Calculated properties

compound; space group; case; method; surface formation energy [J/m²]
V3CAs; Cmcm; (130) facet; DFT (r2SCAN); 1.4